- aqueous conversion of [In(HO2)2(H2O)4]⁺ (octahedral, singlet, ligand bound by 2 O, protonated at O ×2) to [In(HO2)(H2O2)(OH)(H2O)3]⁺ (octahedral, singlet, ligand bound by 1 O and 1 OH, protonated at O ×2 and coordinated O), balanced by liquid water; ligand, in any protonation state: peroxide: ωB97M-V/SMD//B3LYP-D4 with 12 explicit outer waters and a learned potential's vibrations (remark: not checked against measurements; unsure by about 10 kJ/mol; a structure keeps a stray imaginary mode) standard Gibbs energy change at 25 °C 10.0 kJ/mol
- bare Cu(111), reaction HfCp(NMe2)3 → C11H22HfN3* + H* (by C-H scission; HfCp(NMe2)3 = (cyclopentadienyl)tris(dimethylamido)hafnium) at a full inhibitor layer of diethyl sulfide (bound by Et2S → C4H9S* + ½ H2; 2.7 per nm²), less one molecule per cell,, 1.48 nm² cell: r²SCAN+rVV10 (remark: an unconfirmed saddle) Bader charge of the reacting Cu atom at the transition state 0.06 e, Bader charge of the reacting C atom at the transition state 0.58 e, Bader charge of the reacting H atom at the transition state -0.27 e
- *CH2N → *HCN + *H on the Co/Si-terminated CoSi(100) facet: optB88-vdW//rev-vdW-DF2 (remark: the same calculation in rev-vdW-DF2 missed its lab check) activation barrier from the adsorbed reactant 1.01 eV
- Bi on Se's site in free-standing monolayer 2H-MoSe2: HSE06 (remark: not checked against measurements) formation energy when neutral (from solid Bi and solid Se) 2.33 eV
- the gas-phase dissociative ionization e⁻ + CoOF → CoF + O⁺ + 2 e⁻: CCSD(T)//ωB97X-D3(BJ) (remark: not checked against measurements; some of this molecule's thresholds have a large triples correction; a ground state's spin is unsure) thermochemical threshold energy at 0 K 18.24 eV
- OH-terminated α-cristobalite SiO2(101) with 4.9 single Si-OH groups per nm², band of the antisymmetric C-H stretch of CH3 bonded to In (4 modes per cell) at the reacting site after the step O-H* + InMe3 → O-InMe2* + CH4, 1.6 nm² cell: r²SCAN+rVV10 (remark: the product may have lower forms) mean length of the stretching bonds 1.091 Å, Cartesian force constant between the bond's two atoms (along the bond) 30.9 eV/Å²
- clean Mo(110), reaction C5HF6O2* + H2 → Hhfac + H* at a full inhibitor layer of hexafluoroacetylacetone (enol) (bound by Hhfac → C5HO2F6* + ½ H2; 2.6 per nm²), 1.54 nm² cell: RPBE//r²SCAN+rVV10 (remark: r2SCAN+rVV10 missed its lab check on layers' densities and losses) activation barrier (from the adsorbed state) 1.23 eV, transition-state energy (relative to the separated reactants) 1.24 eV, largest barrier from a minimum on the path itself 2.12 eV, reaction energy (from the separated reactants to the adsorbed products) 0.31 eV, reaction energy (from the separated reactants to the separated products) -0.29 eV, desorption energy of the gaseous product -0.59 eV
- aqueous conversion of [Co(HO2)(H2O)5]⁺ (octahedral, quartet, ligand bound by 1 O, protonated at O) to [Co(HO2)(H2O)4]⁺ (trigonal bipyramidal, quartet, ligand bound by 1 O, protonated at O), balanced by liquid water; ligand, in any protonation state: peroxide: PBE0-D3(BJ)/SMD//B3LYP-D4 with no outer waters (remark: not checked against measurements) standard Gibbs energy change at 25 °C 4.7 kJ/mol
- a free-standing (110) film of 6 cation layers cut from tetragonal (P42/nmc) ZrO2, indexed on a 3.6 × 3.6 × 5.2 Å cell, with 1 HF taken up on each face per 26 Å² cell: LDA on r²SCAN+rVV10 geometries (remark: not checked against measurements) energy of the crystal that it was cut from relative to the bulk monoclinic (P21/c) phase 54.7 meV per cation
- isolated system of one neutral phosphorus atom and one neutral hafnium atom, lowest electronic state found, the interaction energy over the bare nuclei's repulsion: scalar-relativistic r²SCAN (remark: not checked against measurements; lacks spin-orbit coupling, which matters here) screening function (0.9 Å apart) 0.0110, screening function (1 Å apart) 0.00769, screening function (1.1 Å apart) 0.00533, screening function (1.2 Å apart) 0.00371, screening function (1.3 Å apart) 0.00258, screening function (1.4 Å apart) 0.00172
- cubic rocksalt (B1) AlN doped with germanium on 6.25% of the cation sites, charge-balanced by vacancies on 2.08% of the cation sites, stress-free, one quasi-random Al44Ge3N48 cell: PBEsol (remark: not checked against measurements) lattice constant a 4.054 Å
- Cl-doped amorphous In-Zn-O (one Cl_O, In:Zn = 2:1), at an O site originally bonded to Zn at 2.07 Å, Zn at 2.10 Å, In at 2.17 Å, In at 2.32 Å: DD-PBE0 (remark: a learned potential made the glass; not checked against measurements; one site in one model) reaction energy of filling the O vacancy (negative if favourable) (from ½Cl2, charge +2 when empty and +1 when filled, Fermi level at the conduction band minimum) -1.95 eV